cubic Nb<sub>3</sub>TaN<sub>4</sub> (niobium tantalum nitride) [No. 221]
functional: MACE-MPA-0 (machine-learned potential)
shear modulus (Hill average): 47.86 GPa
Young's modulus (Hill average): 137.1 GPa
elastic constant C11: 617.4 GPa
elastic constant C12: 194.2 GPa
elastic constant C44: 4.94 GPa
Poisson's ratio (Hill average): 0.432